Calculated properties

Calculations on the (112̄0) surface of LaPdP [P6₃/mmc, no. 194] (4.2 Å thick) with HISS (remark: doubtful: it includes the strain energy of another functional's geometry) yield a surface energy per unit area of 1.22 J m⁻².
Calculations on the (11-20) surface of CrTiHfN3 [P3m1] (6.1 Å film) with MACE-MPA-0 (machine-learned potential) (remark: not the ground state) yield a surface energy per unit area of 2.22 J m⁻².
With r2SCAN meta-GGA, we obtain for the (110) surface of Ag₇Al₃ [Pmm2, no. 25] (9.4 Å thick) a surface energy per unit area of 0.80 J m⁻².
With DFT (PBEsol), we obtain for the (101̄0) surface of Sc₆PtTe₂ [P6̄2m, no. 189] (6.7 Å thick) a surface energy per unit area of 1.02 J m⁻².